PBEsol on r2SCAN geometries run on TiSi (Pnma, No. 62), substitutional Ca on the Si site, rich limits set by the pure elements or spontaneous vacancies, ignoring other compounds (remark: not checked against measurements) finished: Ca impurity formation energy in the Ti-rich limit, referenced to bulk Ca = 3.33 eV, Ca impurity formation energy in the Si-rich limit, referenced to bulk Ca = 5.04 eV
PBEsol on HSE06 geometries run on o-HfO₂ (Pca2₁, No. 29), substitutional In on the Hf site, charge +1, spin 1, about C1 symmetry, nucleus: In with 7 O at 2.06 to 2.44 Å, part of the defect, 2.33 Å from the atom with the most spin (remark: a lower, rearranged state exists; the electron may be partly the host's own; the isotropic part lacks core polarization) finished: A_iso(¹¹⁵In) = -61.6 MHz, anisotropic ¹¹⁵In hyperfine interaction constant b (A∥ = a + 2b) = 0.76 MHz
PBEsol on r2SCAN geometries run on HfC (Fm3̄m, No. 225), Ta interstitial defect (remark: not checked against measurements) finished: heat of solution of Ta from bulk tantalum = 9.97 eV
rev-vdW-DF2 run on the reaction AlH3F* → AlH2F* + H* on Al/Ru-terminated RuAl(110) (remark: this method missed its lab check; the barrier may be too low, as DFT didn't follow the whole path) finished: intrinsic activation energy of the surface step, from the adsorbed reactant = 0.07 eV
r2SCAN+rVV10 run on pyridine adsorbed on Ge(111), with one H on each top Ge atom, coverage 0.80 per nm², intact finished: Bader net charge on the adsorbed molecule or its fragments = 0.00 e, change in vacuum level on adsorption = -0.30 eV
r2SCAN + T-matrix and Boltzmann transport run on wurtzite GaN (P63mc), interstitial F, charge +1, no free-carrier scattering, 1e20 defects/cm³, averaged over directions (remark: this method missed its lab check on dopants that give free carriers; the defect's scattering is probably a little low; rough, as an atom is too loosely held to be harmonic; its structure depends on the supercell's size) finished: phonon thermal conductivity degradation (T = 300 K) = 57 %, increase in inverse thermal conductivity at 300 K = 5.5 m K/kW
DD-r2SCAN run on bixbyite In₂O₃ (Ia3̄, No. 206), substitutional Ge on the In site complexed with substitutional N on the O site, in its lowest form at each charge (remark: not checked against measurements) finished: relaxation volume in charge state 0 = -8.8 Å3, biaxial strain coefficient of the defect formation energy ((001) plane, tensile positive), lowest value over all orientations, charge state 0 = 99 meV/%, (dE_f/dε_∥)_max over orientations, (001) biaxial strain, tension positive, q = 0 = 105 meV/%, strain sensitivity of the defect formation energy under [110] uniaxial tensile stress, signed minimum over orientations (q = 0) = 17 meV/%, strain sensitivity of the defect formation energy under [110] uniaxial tensile stress, signed maximum over orientations (q = 0) = 51 meV/%
DD-PBE0 on HSE06 geometries run on zircon (ZrSiO₄), substitutional Al on the Si site complexed with substitutional N on the O site, charge +3, spin 1/2, about C1 symmetry, nucleus: Al with 4 O at 1.70 to 1.81 Å, part of the defect, 2.94 Å from the atom with the most spin (remark: the isotropic part lacks core polarization) finished: isotropic ²⁷Al HFCC = -0.54 MHz, ²⁷Al anisotropic hyperfine constant b (A∥ = a + 2b) = 0.68 MHz
CCSD(T)//ωB97X-D3(BJ) run on gas-phase dissociative ionization e⁻ + AcOtBu → (CH3)3COC(O)CH2 + H⁺ + 2 e⁻, parent molecule: tert-butyl acetate finished: thermochemical threshold E_th(0 K) = 17.80 eV
LAK on r2SCAN geometries run on low-density amorphous structure of InGaZnO₄ at 4.75 grams per cubic centimetre, O atom (of those within 4 Å) whose 1s level changes most at an O vacancy holding one H (charge -1; with two electrons trapped on metals) (remark: such values missed their lab check; a learned potential made the glass; most sites may ionize in a larger cell; some sites aren't minima in HSE06; some sites include a lasting rearrangement of the glass; most sites are probably less stable than at charge +1) finished: mean ¹⁷O abs(C_Q), 3 sites bonded to 2 In, 1 Ga and 1 Zn = 2.42 MHz
r2SCAN-D4//ωB97X-D3(BJ) run on reactant-complex minimum on the gas-phase potential energy surface for the protolysis TaCl₅ + CH₃C(O)OH → Ta(CH₃C(O)O)Cl₄ + HCl, singlet (remark: not checked against measurements) finished: H(298 K) − ΣH(free reactants, 298 K) = -99.6 kJ/mol
ωB97M-V//ωB97X-D3(BJ) run on the reactant complex of the gas-phase ligand exchange MoO2(CH3)Br + Al(CH3)3 → MoO2(CH3)2 + Al(CH3)2Br, singlet (remark: not checked against measurements) finished: H(298 K) − ΣH(free reactants, 298 K) = -84.6 kJ/mol
DFT-PBEsol run on Q³ α-cristobalite SiO₂(101) surface (4.9 SiOH nm⁻²), band of the O-H stretch of hydrogen-bonded OH bonded to Si (the 2nd highest in wavenumber of 3 such; one mode per cell) at the reacting site after the step O-H* + Si(nPr)(OMe)3 → O-Si(OMe)3* + C3H8, 1.6 nm² cell (remark: the product may have lower forms) finished: average length of the stretching bonds = 0.990 angstrom
DFT (LDA) run on layered hexagonal Al₀.₆₇Sc₀.₃₃N (layers constrained to be planar) co-doped with 4.17% Zn on the cation sublattice and 4.17% O on the anion sublattice, stress-free, one quasi-random Al30Sc16Zn2N46O2 cell (remark: not checked against measurements) finished: relative energy with respect to the wurtzite phase = 43.1 meV per formula unit
DFT (r2SCAN) run on H-occupied O vacancy in amorphous In-Ga oxide with In:Ga = 1:2, charge 0, with H bonded to Ga at 1.63 Å, In at 2.27 Å, and 2.63 Å from the nearest O (remark: a learned potential made the glass) finished: net atomic charge of H from Bader analysis = -0.41 e
PBEsol on rescaled r2SCAN geometries run on Rh (Fm3̄m, No. 225), self-supporting film (orientation (111), thickness 3.95 nm), 18 atomic layers, 300 K, current along [10-1] (remark: not checked against measurements; functionals differ widely on its moments) finished: ballistic electrical conductance per unit width with a rigid -0.2 eV shift of the Fermi level = 97.9 G₀/nm, ballistic electrical conductance per unit width with a rigid -0.1 eV shift of the Fermi level = 95.4 G₀/nm, ballistic electrical conductance per unit width with a rigid +0.1 eV shift of the Fermi level = 95.6 G₀/nm, ballistic electrical conductance per unit width with a rigid +0.2 eV shift of the Fermi level = 95.3 G₀/nm
r2SCAN+rVV10 run on wurtzite GaN with 16.7% Ca and 16.7% Si on the cation sublattice, (0001) film at 0% biaxial strain, one quasi-random Ga32Ca8Si8N48 cell, uniform polarization reversal through the layered hexagonal structure (remark: this method missed its lab check; real films switch at far lower fields) finished: intrinsic coercive field for forward switching, from the steepest slope of the energy path = 44.1 MV/cm, backward-switching intrinsic E_c, from the steepest gradient of the energy–polarization path = 47.1 MV/cm
DFT (r2SCAN) run on Mo3Al (Pm-3n), W migration by the vacancy mechanism, on Mo's site, paired with a vacancy of Mo (remark: not checked against measurements; activation energies built on it missed their lab check) finished: energy barrier for migration parallel to [100] = 3.53 eV, E_m (3D), upper bound = 3.70 eV, highest saddle-point energy for solute jumps, relative to the most stable solute–vacancy pair = 3.53 eV
DFT (r2SCAN) run on Al₂MgO₄ (Fd3̄m, No. 227), cleavage fracture on (100) planes, spinel structure, cut between atomic planes 0.90 Å apart, with O outermost on one side and Mg on the other finished: decohesion energy without relaxation at a separation of 0.15 Å beyond the equilibrium interplanar spacing = 0.181 J/m², decohesion energy without relaxation at a separation of 0.3 Å beyond the equilibrium interplanar spacing = 0.583 J/m², decohesion energy without relaxation at a separation of 0.45 Å beyond the equilibrium interplanar spacing = 1.064 J/m², decohesion energy without relaxation at a separation of 0.6 Å beyond the equilibrium interplanar spacing = 1.556 J/m², decohesion energy without relaxation at a separation of 0.8 Å beyond the equilibrium interplanar spacing = 2.172 J/m², decohesion energy without relaxation at a separation of 1.05 Å beyond the equilibrium interplanar spacing = 2.844 J/m²
DFT (r2SCAN) run on polar orthorhombic (Pca21) Hf0.5Zr0.5O2 with Y on 6.25% of the cation sites and W on 3.12% of the cation sites, stress-free, one quasi-random Zr15Hf14Y2WO64 cell, single domain, axis 1 the long one and 3 along the polarization as counted from fluorite (remark: not checked against measurements) finished: 33 component of the piezoelectric stress tensor e = -1.47 C m⁻², 31 component of the piezoelectric stress tensor e = -2.19 C m⁻², 32 component of the piezoelectric stress tensor e = -1.75 C m⁻², 15 component of the piezoelectric stress tensor e = -0.33 C m⁻², 24 component of the piezoelectric stress tensor e = 0.66 C m⁻²
r2SCAN+rVV10//rev-vdW-DF2 run on reaction Ni(tmeda)Cl2* + H* → Ni(tmeda)Cl* + HCl* on Al-terminated Ni2Al3(10-11), tmeda: tetramethylethylenediamine (remark: this method puts whole depositions too far uphill) finished: ΔE of reaction with adsorbates at infinite separation = 1.75 eV
hybrid DFT (HSE06) run on ZnO, substitutional Cu on the Zn site complexed with substitutional Na on the Zn site, charge 0, spin 1, about Cs symmetry, nucleus: O with 1 Cu at 1.84 Å, 2 Zn at 1.97 Å and 1 Na at 2.25 Å, 1.84 Å from the atom with the most spin finished: smallest-magnitude principal value of the ¹⁷O hyperfine tensor = -4.37 MHz, ¹⁷O HFC principal value A_ii (second largest in magnitude) = 4.51 MHz, largest-magnitude principal value of the ¹⁷O hyperfine tensor = -62.7 MHz, core-polarization contribution to the ¹⁷O isotropic hyperfine coupling constant = 21.4 MHz
LAK run on OsHfGe (P6̄2m, No. 189) (remark: not checked against measurements; the lattice has imaginary phonons at 295 K in one or more functionals) finished: ballistic conductance per unit area across the (0001) plane = 0.752 ×10¹⁵ S/m², ballistic conductance per unit area across the (101̄0) plane = 0.232 ×10¹⁵ S/m², ballistic conductance per unit area across the (112̄0) plane = 0.232 ×10¹⁵ S/m², ballistic conductance per unit area across the (101̄1) plane = 0.655 ×10¹⁵ S/m², mean ballistic G/A, averaged over all planes = 0.467 ×10¹⁵ S/m²
PBE0-D3(BJ)/SMD//B3LYP-D4 run on hydrolysis of the Zr-O bond of ZrF₃-OSi(OH)₃ under acidic conditions with H₃O⁺ in aqueous solution (cluster model of a silicate of Zr), 3 further explicit waters, etchant at 1 mol/L, hydrolysis (remark: this method missed its lab check; B3LYP-D4 and ωB97M-V disagree, so the saddle may be misplaced; the metal has fewer neighbors than in many solids, so may react far more easily than its film; the metal may hold too few waters; ωB97M-V's barriers on metals are below measured ones; forms with a further bridge, which can be much lower, were left out) finished: activation free energy at 25 °C (largest rise from the reactants or any earlier minimum) = 26.0 kJ/mol, log10 of the per-bond transition state theory rate in s⁻¹ at 25 °C in 1 M etchant = 8.2